DFT results

With r2SCAN+D3(BJ), we obtain for the (100) face of Ga₄AlAs₅ (No. 44) (8.1 Å thick film) (remark: doubtful: it includes the strain energy of another functional's geometry) a γ_surf of 0.89 J/m^2.

Calculations on the (010) surface of Ni2Cu3Al5 (Cm) (6.0 Å film) with PW91 (remark: doubtful: it includes the strain energy of another functional's geometry) yield a γ_surf of 1.62 J/m^2.

With GGA-PBE, we obtain for the (11-20) surface of B4N2PAs (P3m1) (7.4 Å film) (remark: doubtful: the cells may differ in a second way, such as a distortion that only some of them made, so their differences needn't come from the stated change) a γ_surf of -0.61 J/m^2.

Calculations on a 2D form of W₂Se₃Te (No. 12) (1-layer) with PET-OMat-S (machine-learned potential) (remark: doubtful: it includes the strain energy of another functional's geometry) yield a ΔH_f of -0.42 eV atom⁻¹.

With rev-vdW-DF2, we obtain for the (11-20) surface of TaWMo (P3m1) (6.8 Å film) a near-Fermi-level density of states (DOS, window half-width ≈ 0.2 eV) of 0.983 states/eV per atom.

With PBE+D3(BJ), we obtain for a 2D form of GeCr₂SiTe₆ (No. 146) (2 ML) a maximum atom-resolved spin moment of 3.025 μ_B.

With SevenNet-l3i5 (machine-learned potential), we obtain for Al substituting for Si in a sheet of Si2CO2 (1 in 8) an energy of substitution of -0.87 eV.

With MS2, we obtain for a 2D form of CdCl2-type cadmium bromide (1-layer) a theoretical band gap E_g of 3.89 eV. In experiments on bulk CdBr2 (R-3m), the band gap is 4.47 eV.